First-principles data

SnAu5As2 (Immm, #71) | PBEsol | Debye temperature derived from elastic moduli 121.7 K
wurtzite-derived beryllium silicon nitride, -0.75% biaxial strain in the (001) plane | r2SCAN | average electron effective mass 0.47 mₑ